Simulation summary

1. Ca2Al4Se3S5 (P1): TPSS (remark: doubtful: it includes the strain energy of another functional's geometry) mixing enthalpy with respect to Cccm CaAl2Se4 and Cccm CaAl2S4 9.027 meV per atom